1. an N dangling bond (backed by two Si) near the interface of nitrided SiO2 on Si(001), 1.9 Å into the amorphous SiO2 from interface 2, total charge -1, reaction: N-H → bare N + H in a nearby bond: HSE06 (remark: one path at one site in one model; the products have a lower arrangement; not checked against measurements) energy of the final state relative to the neutral passivated site alone and an electron at the conduction edge of Si 3.39 eV